DFT results

Within ωB97M-V with measured sublimation enthalpies and rev-vdW-DF2's formation energy of the solid, the reaction Ti(N(CH3)2)2Cl2(g) + 6 SiHCl3(g) → TiSi2(s) + 3 SiCl4(g) + 2 CH3NCH2(g) + SiCl2(g) + H2(g) + 6 HCl(g) (remark: this method missed its lab check) is found to have a ΔH(298 K) of reaction of 7.90 eV. the reaction W(CO)6(g) + 12 H2(g) → W(s) + 3 C2H4(g) + 6 H2O(g) was studied in ωB97M(2) with measured sublimation enthalpies (remark: the same calculation in ωB97M-V missed its lab check), where its ΔH(298 K) of reaction equals -3.10 eV.